Computed values

| crystal | space group | case | theory | remark | average electron effective mass [m_0] | measured |
|---|---|---|---|---|---|---|
| RbLaS2 | R-3m | +1.6% uniaxial strain along [0001] | PBEsol | - | 0.64 | - |
| RbPbI2Br | P4/mmm | at 1 GPa | rVV10 | - | 0.16 | - |
| LiMn2N2F2 | Cm | +1% biaxial strain in the (001) plane | PBE+U | not the ground state; doubtful | 0.92 | - |
| M'-lutetium tantalate | P2/c | +1% uniaxial strain along [010] | LAK | - | 2.15 | - |
| GaAl2P3 | C222 | -3% biaxial strain in the (010) plane | LDA | doubtful | 0.35 | - |
| Sn4SeS3 | Pm | - | rev-vdW-DF2 | - | 0.21 | - |
| thorium titanate | C2/c | -0.5% uniaxial strain along [010] | r2SCAN | - | 2.96 | - |
| CdZn5S6 | P3m1 | at 1 GPa | GLLB-SC | - | 0.21 | - |
| LuInGaAlO6 | Cm | +1.2% uniaxial strain along [010] | PBEsol | - | 0.28 | - |
| CuAlF4 | Cmmm | - | PBE+D3(BJ) | - | 0.66 | - |
| Ge3Si13 | Cm | -2% uniaxial strain along [100] | GFN1-xTB (tight binding) | doubtful: the gap is so narrow that the bands may be inverted | 0.32 | - |
| C3Si2 | R3m | +1.5% biaxial strain in the (0001) plane, other dimensions held | PBEsol | - | 0.41 | - |
| monoclinic hafnia | - | -1.5% biaxial strain in the (100) plane | PBE | - | 1.56 | - |
| zinc(II) selenide | R3m | - | PBEsol | - | 0.09 | ZnSe (zincblende, F-43m): electron mass 0.14 m_e |
| Li4MoCrO8 | Amm2 | -0.8% uniaxial strain along [010] | PBEsol | doubtful | 5.33 | - |
| GeSi2N4 | Pm | at 1.5 GPa | PBEsol | - | 0.42 | - |